GGA-PBEsol predicts that ZnCuRhHf(110) in #216 (8.7 Å slab) has a surface energy per unit area of 1.71 J/m^2. r²SCAN predicts that Pb substituting for Pt in TiWCoPt in Pmmm (1 in 8) has an energy of substitution of 2.79 eV. HSE predicts that Y$_2$La$_2$Ge$_2$O(100) in #139 (11.3 Å slab) has a WF of 2.99 eV. GGA-PBEsol gives a (0001)-oriented film of In$_3$Ag$_3$Mg (slab thickness of about 11 Å, indexed in the ordered cell, In atoms nearest the surface replaced with Tl) a calculated energy gap of 0.00 eV.